a-In–Ga–Zn–O with cation ratio In:Ga:Zn = 4:2:3, O vacancy (charge +1; the missing O was bonded to 3 In and 1 Zn; nearest metals Zn at 2.0 Å, In at 2.1 Å, In at 2.6 Å, In at 3.1 Å and Zn at 3.6 Å) / HSE06 on r2SCAN geometries (remark: not checked against measurements; a learned potential made the glass; it may ionize in a larger cell; this form is never the stable one in HSE06) / standard deviation of the whole ESR pattern from In, Ga and H hyperfine splittings 304.3 mT / standard deviation of the whole ESR pattern from In, Ga and H hyperfine splittings (without the nucleus that adds most) 48.1 mT / participation ratio of the spin (as a share of a cell of about 170 atoms) 0.060